Simulation summary

Within ωB97M-V/SMD//B3LYP-D4, the second transition state in the aqueous oxidation of the Si-Si bond of SiF3-SiH2BH3⁻ (a cluster model of boron-doped silicon) by H2O2 (3 further explicit waters, etchant at 1 mol/L, multistep oxidation; at this point: Si-O forms, Si-Si breaks, O-O breaks and H transfer) is found to have a Si–Si(leaving group) Wiberg bond index of 0.71, an IAO charge on the central Si atom of 1.68 e and a net atomic charge of the leaving Si from IAO population analysis of 0.30 e.
subsurface interstitial O under the Ni-terminated δ-Ni2Si(100) surface (axes b < a < c, 1.9 O atoms/nm², most stable site 2.15 to 4.3 Å deep) was studied in rev-vdW-DF2 (remark: this method missed its lab check on pure metals; the clean slab may be magnetic), where its absorption energy E$_{abs}$ (O from gaseous H$_{2}$O minus H$_{2}$, negative values exothermic) equals 2.30 eV.
Within HSE06, Pt$_\text{i}$ in rhombohedral LiNbO$_{3}$ (No. 161) (remark: a lower state may be missing; a charge may not be stable; a further charge may be stable; the carriers may be the host's own; the guest may have taken a host atom's site; this method missed its lab check) is found to have a highest thermodynamically stable charge state of 6 e.
Within binary-encounter-Bethe (BEB) theory on G0W0 levels//ωB97X-D3(BJ), gaseous TaF4(NHtBu) (name: (tert-butylamido)tetrafluorotantalum) (remark: not checked against measurements) is found to have a σ$_{max}$ (total electron-impact ionization) of 21.5 Å² and an electron energy at which the ionization cross section peaks of 91 eV.
Within HSE06 ΔSCF on r2SCAN geometries, a vacancy of C next to interstitial H in C (Fd-3m) (charge -3, atom: C with 1 H at 1.11 Å and 3 C at 1.51 Å, 1.1 Å from the defect) (remark: such values missed their lab check; one k-point can split like atoms by about 0.3 eV; it made C-H's shift too negative) is found to have a C 1s core-electron binding energy shift (ΔCEBE) relative to the pristine lattice of -4.24 eV.
Dissolved Mn in W (Pm-3n) was studied in RPBE on r2SCAN geometries (remark: the same calculation in r2SCAN missed its lab check), where its equilibrium interstitial diffusion activation energy Q, measured from its lowest-energy site equals 5.35 eV.
Pt(111) with adsorbed CH$_{3}$CHI was studied in rev-vdW-DF2 (remark: this method missed its lab check), where its E$_{form}$ (ref. CH$_{4}$(g), HI(g), H$_{2}$(g)) equals 0.21 eV.
Within r2SCAN+rVV10//rev-vdW-DF2, the reaction Ru(CH2CHCH2)2(cod)* + H* → Ru(CH2CHCH2)(cod)* + CH3CHCH2* on Ru(0001) precovered with 10.1 H per nm² (1.59 nm² cell, cod: 1,5-cyclooctadiene) (remark: the same calculation in rev-vdW-DF2 missed its lab check on clean surfaces' barriers; the search may have missed a lower arrangement of the layer; only an estimate, as no saddle converged) is found to have a ΔE‡ from the separately adsorbed reactants of 1.37 eV.
The band of the Al-O stretch of OH bonded to two Al and Hf (the higher in wavenumber of 2 such; one mode per cell) at the reacting site after the step O-H* + O-HfCl3* → (O)2HfCl2* + HCl (earlier: HfCl4 binds at O-H and loses Cl as HCl) on hydroxyl-covered (0001) face of alpha-Al$_{2}$O$_{3}$ with 15.3 bridged OH groups/nm² (1.4 nm² cell) was studied in PBEsol (remark: the product may have lower forms), where its mean bond distance of the stretching bonds equals 1.822 Å.
The reaction GeH4(g) + H* → GeH3* + H2(g) (exchange with a surface group; the molecule's H atom bonds to the surface group's H atom, and the rest of the molecule stays on the surface) at a surface N adatom on N-adatom 2×2 surface of AlN(0001), covered with H (1.00 nm² cell) was studied in transition-state theory on r2SCAN+rVV10 (remark: not checked against measurements), where its lg(r/s⁻¹) per free surface site, gas → TS, 1 Torr, 1100 °C equals -6.4, its lg(r/s⁻¹) per free surface site, gas → TS, 1 Torr, 1350 °C equals -4.8 and its lg(r/s⁻¹) per free surface site, gas → TS, 1 Torr, 1600 °C equals -3.7.
Within PBEsol ΔSCF on HSE06 geometries, a Zn atom (bonded to 1 H at 1.79 Å and 3 O at 1.90 to 1.98 Å; bonded to the added H; 1.4 Å into the amorphous In3GaZn2O8 from the interface) at an O vacancy with added 2 H (charge +2; 0.4 Å into the amorphous In3GaZn2O8 from the interface) in a stack of amorphous HfO$_{2}$ on an amorphous In$_{3}$GaZn$_{2}$O$_{8}$ substrate (remark: atoms' shifts narrowly missed their lab check; one small model of the interface) is found to have a change in the same atom's Zn 2p binding energy on introducing the defect of 0.95 eV, a contribution of initial-state effects to the zinc 2p XPS shift compared with the same atom without the defect of 1.22 eV and a contribution of final-state screening to the zinc 2p XPS shift compared with the same atom without the defect of -0.27 eV.
Within HSE06 on r2SCAN+rVV10 geometries, 2H-WS$_{2}$ (space group P63/mmc) with Sn replacing 4.17% of the W atoms (7.7×10²⁰ cm⁻³) (bulk layered crystal, periodic array of neutral dopants, at the undoped r2SCAN+rVV10 lattice, no spin-orbit coupling) (remark: not checked against measurements; its carriers are neither clearly free nor bound) is found to have a doping-induced shift of the fourth-lowest level in the CB-edge splitting of 0.204 eV, a percentage spectral weight of the fourth-lowest split CBM level of 22 %, a shift on doping of the fifth-lowest level into which the conduction band edge splits of 0.385 eV and a spectral weight of the fifth-lowest level into which the conduction band edge splits of 8 %.
The band of the Hf-O stretch of O bonded to Hf and Ti (mixed with the Hf-O stretch of OH bonded to Hf; one mode per cell) at the reacting site after the step Hf-O-H* + Ti(OMe)4 → Hf-O-Ti(OMe)3* + MeOH (earlier: HfCl4 binds at O-H and loses Cl as HCl, then H2O replaces the grafted group's Cl with OH, releasing HCl (three times)) on α-cristobalite SiO2(101) with 4.9 single silanols per nm² (1.6 nm² cell) was studied in PBEsol (remark: not checked against measurements; the product may have lower forms; less sure, as it couples to atoms that were held; rough, from few k-points), where its infrared intensity per cell, sum of the two in-plane polarizations equals 420 km/mol.
An O atom (neighbours Zn at 1.81 Å (which has 3 O), Zn at 1.85 Å (4 O), Zn at 1.94 Å (4 O)) in amorphous mixed oxide of indium, gallium and zinc in the atomic proportions 2:1:3 (defect-free, quenched sample 5, 1 eV broadening, energy scale calibrated to ZnO's measured peak) was studied in r2SCAN with half a core hole (remark: not checked against measurements; a learned potential made the glass), where its O K-edge absorption cross section at the 1st of 3 peaks equals 0.79 Mb, its maximum cross-section σ$_{max}$ of O K-edge absorption peak 2 of 3 equals 1.14 Mb and its photoabsorption cross-section σ at the 3rd of 3 O K-edge peaks equals 0.70 Mb.
Within r2SCAN+rVV10//rev-vdW-DF2, the surface reaction Si$_{3}$H$_{8}$_ad → SiH$_{3}$SiH$_{2}$SiH$_{2}$_ad + H_ad on Si-terminated WSi$_{2}$(112) (tetragonal phase) in the presence of 12.9 coadsorbed O per nm² (1.24 nm² cell) (remark: the same calculation in rev-vdW-DF2 missed its lab check on clean surfaces' barriers; the surface itself rearranges; may include a further rebuilding of the surface) is found to have a reverse activation barrier from the separately adsorbed products of 1.63 eV and a transition-state energy relative to the gas-phase reactant of 0.40 eV.
S on C's site next to Si on C's site in 4H-SiC (P63mc) (4H polytype, charge +2, C1 symmetry, local vibrational mode: the 2nd highest of 3, in a phonon gap) was studied in r2SCAN (remark: its lab check passed, but had no case like this), where its harm. freq. equals 684 cm-1, its harmonic wavenumber for ²⁸Si → ³⁰Si isotopic substitution at the Si atom of the defect equals 673 cm-1 and its ν̃_harm (²⁸Si → ³⁰Si at one Si atom 2.14 Å from the defect's Si) equals 677 cm-1.